DFT results

1. NaMnZr₂F₁₁ (C2/m): r2SCAN+U mass density 3.53 g/cm3, energy relative to the most stable decomposition products 1 meV atom⁻¹
2. Li₃BaF₅ (R3m): DFT-r2SCAN mass density 4.08 g/cm3, energy relative to the most stable decomposition products 61 meV atom⁻¹, cohesive energy of the solid 4.70 eV per atom